DFT results

vacant Al site close to the coherent, pseudomorphic Al₀.₅Ga₀.₅N/GaN(0001) interface, 6.0 Å into the Al₀.₅Ga₀.₅N from interface 2, the N-face (0001̄) of GaN against Al₀.₅Ga₀.₅N, site bonded to 4 N by HSE06 hybrid DFT (remark: one site in one model; a broken-symmetry spin state; this method missed its lab check) => effective correlation energy U (negative for negative-U behavior), charge state 0 0.69 eV
vacant Al site close to the coherent, pseudomorphic Al₀.₂₅Ga₀.₇₅N/GaN(0001) interface, 3.5 Å into the Al₀.₂₅Ga₀.₇₅N from interface 2, the N-face (0001̄) of GaN against Al₀.₂₅Ga₀.₇₅N, site bonded to 4 N by HISS (remark: one site in one model; the same calculation in HSE06 missed its lab check) => effective correlation energy U (negative for negative-U behavior), charge state -1 0.56 eV, effective correlation energy U (negative for negative-U behavior), charge state -2 0.44 eV
H_i point defect near the interface of a-HfO₂ on a-SiO₂, amorphous HfO₂ layer, 0.1 Å away from interface 1, bonded to 1 oxygen when the charge is +1 and to 1 silicon when it is -1 by r2SCAN meta-GGA (remark: one site in one model; includes a wider rearrangement of the stack; the H stays a proton, with its electrons on the stack's own atoms; not converged with the cell's size; the same calculation in HSE06 missed its lab check) => effective correlation energy U (negative for negative-U behavior), charge state 0 -2.89 eV
O_i near the SiO₂/4H-SiC(112̄0) interface, 1.0 Å from interface 2 in a-SiO₂, bonded to 2 Si for q = +2 and to 2 Si for q = -2 by TASK (remark: one site in one model; includes a wider rearrangement of the stack; its rebonding leaves an atom further out short of a bond; the defect moves or rebonds away from this site; its depth differs with its charge; the same calculation in HSE06 missed its lab check) => effective correlation energy U (negative for negative-U behavior), charge state 0 -0.31 eV
a Ga vacancy near the interface of Si3N4 on the polar faces of Al0.25Ga0.75N, 5.8 Å into the Al0.25Ga0.75N from interface 1, the metal face, (0001), of Al0.25Ga0.75N against Si3N4, at a site bonded to 4 N by HSE06 hybrid DFT (remark: one site in one model; the defect moves or rebonds away from this site; a broken-symmetry spin state; this method missed its lab check) => effective correlation energy U (negative for negative-U behavior), charge state +2 0.28 eV, effective correlation energy U (negative for negative-U behavior), charge state +1 -0.51 eV
interstitial H near the interface of Hf0.5Zr0.5O2/SiO2 on Si(001), 0.7 Å into the amorphous SiO2 from interface 2, the first interface of SiO2 with Hf0.5Zr0.5O2, bonded to 1 O at charge +1, bonded to 1 Hf + 1 Zr at charge -1 by HSE06 hybrid DFT (remark: one site in one model; the H stays a proton, with its electrons on the stack's own atoms; its depth differs with its charge; this method missed its lab check) => effective correlation energy U (negative for negative-U behavior), charge state 0 -2.12 eV
O_i point defect near the interface of a-Al₂O₃ on a-SiO₂, 2.6 Å from interface 1 in the amorphous Al₂O₃ layer, with 1 Al and 1 Si nearest neighbors at charge +1 versus 1 Al and 1 Si at charge -2 by r2SCAN meta-GGA (remark: one site in one model; includes a wider rearrangement of the stack; the defect moves or rebonds away from this site; not converged with the cell's size; its depth differs with its charge; the same calculation in HSE06 missed its lab check) => effective correlation energy U (negative for negative-U behavior), charge state 0 -0.50 eV
interstitial H near the Al₂O₃/Si(001) interface, 1.0 Å into amorphous Al₂O₃ from interface 2 (lower Si(001)/Al₂O₃ interface), bonded to 1 O at charge +1 and to 1 Si at charge -1 by r2SCAN meta-GGA (remark: one site in one model; its rebonding leaves an atom further out short of a bond; its depth differs with its charge; the same calculation in HSE06 missed its lab check) => effective correlation energy U (negative for negative-U behavior), charge state 0 -2.23 eV
O_i point defect near the interface of a-ZrO₂ on a-SiO₂, d = 0.6 Å from interface 1 into a-ZrO₂, bonding: 2 O (q = +2), 2 Si + 1 Zr (q = -2) by r2SCAN meta-GGA (remark: one site in one model; the defect moves or rebonds away from this site; its depth differs with its charge; the same calculation in HSE06 missed its lab check) => effective correlation energy U (negative for negative-U behavior), charge state +1 1.48 eV
an O vacancy near the interface of orthorhombic Hf0.5Zr0.5O2(100) on amorphous Al2O3, 2.9 Å into the amorphous Al2O3 from interface 2, at a site bonded to 3 Al by HSE06 hybrid DFT (remark: one site in one model; a lower structure may be missing; this method missed its lab check) => effective correlation energy U (negative for negative-U behavior), charge state +1 -1.72 eV
Ga substituting for As near the interface of Al₂O₃ with the cation-terminated In₀.₅Ga₀.₅As(001) surface, site bound to 2 Ga and 2 In in In₀.₅Ga₀.₅As, 0.7 Å from interface 2, where its lower cation-terminated (001) face meets Al₂O₃ by HISS (remark: one site in one model; includes a wider rearrangement of the stack; not converged with the cell's size; its depth differs with its charge; the same calculation in HSE06 missed its lab check) => effective correlation energy U (negative for negative-U behavior), charge state -1 -0.34 eV
Ga vacancy near the interface of a HfO₂ layer on a GaN(0001) substrate, 6.1 Å into the GaN from interface 1 (Ga-face (0001) GaN against HfO₂), site bonded to 4 N by HISS (remark: one site in one model; not converged with the cell's size; an unsure charge correction; the same calculation in HSE06 missed its lab check) => effective correlation energy U (negative for negative-U behavior), charge state -1 0.14 eV, effective correlation energy U (negative for negative-U behavior), charge state -2 0.18 eV